Computed values

| Compound | Symmetry | Functional | Formation energy [eV per atom] |
|---|---|---|---|
| antiperovskite SrPt<sub>3</sub>P | - | r2SCAN | -0.94 |
| Mg<sub>4</sub>AlB | P6/mmm, #191 | PBE | 0.34 |
| NbWHSe<sub>4</sub> | P-6m2, #187 | optB86b-vdW | -0.67 |
| LiSbS<sub>2</sub> | I4<sub>1</sub>/amd, #141 | PBEsol | -0.71 |
| Lu<sub>4</sub>Nb<sub>3</sub>VO<sub>16</sub> | C2, #5 | r2SCAN | -3.37 |
| K2PtO | P4/mmm | HSE06 | -0.63 |
| ordered Ta<sub>0.5</sub>Nb<sub>0.5</sub>TeI | Cm, #8 | r²SCAN+rVV10 | -0.54 |
| LaRhBi | F-43m, #216 | r2SCAN | -0.82 |